1. CuRuO4 in Cmmm: r²SCAN bulk modulus K 206 GPa
2. NbMo2O6 in P4_2/mnm: r²SCAN bulk modulus K 225 GPa
3. Hf4Fe2In5 in P2/m: r²SCAN bulk modulus K 99 GPa
4. La2Hg3Sn3 in Pmmm: r2SCAN+rVV10 bulk modulus K 62 GPa
5. MnIr2Al4 in R-3m: r²SCAN bulk modulus K 168 GPa
6. HfTi3N4 in Cmmm: PBEsol bulk modulus K 290 GPa
7. Li5CuAl2 in Pbam: r²SCAN bulk modulus K 35 GPa
8. YRh in Cmcm: r2SCAN+rVV10 bulk modulus K 104 GPa
9. Tm2Ru in I4/mcm: r²SCAN bulk modulus K 87 GPa
10. Y6AlSi2 in P-62m: r²SCAN bulk modulus K 64 GPa
11. Ti5Mo3 in Pmm2: r²SCAN bulk modulus K 150 GPa
12. SbB3O6 in C2: r²SCAN bulk modulus K 59 GPa